Simulation summary

* Hf2PtPb (space group P4/mmm, #123): rSCAN density of states within about 0.4 eV of the Fermi level 0.821 states/eV per atom